Computed values

| Crystal | Symmetry | Functional | Calculated band gap Eg of the nonmetallic spin channel [eV] |
|---|---|---|---|
| Rb2K(CO3)2 | C2/m | r²SCAN | 5.62 |
| double perovskite Ba2CaReO6 | Fm-3m | r²SCAN | 2.73 |
| layered perovskite Na2Eu2Ti3O10 | - | r²SCAN | 2.76 |
| Sr2LaNp3N8 | Cm | r²SCAN | 1.56 |
| Cs2AgCrS4 | Fddd | r2SCAN+rVV10 | 1.68 |
| CeEuOS2 | P4/nmm | r²SCAN | 1.80 |
| Rb6ZrF12 | R-3 | r²SCAN | 7.00 |
| Sr4CaFe5O15 | P4/m | r2SCAN+U | 1.06 |
| BaGaF6 | R-3m | r²SCAN | 8.14 |
| Rb4Sc3USe8 | R-3m | r2SCAN+rVV10 | 2.00 |
| AgCuPuS3 | P-1 | r²SCAN | 1.58 |
| Ba2InZrO6 | Fm-3m | r²SCAN | 5.55 |